Computed values

r2SCAN+rVV10 gives C$_{13}$H$_{14}$N$_4$O$_5$ (space group P$\bar{1}$) a V/N of 8.8 Å^3/atom.
r2SCAN gives Ag$_3$Sc$_2$GeSe$_6$ (space group C2/m) a g(E$_F$) of 0.21 per eV per atom.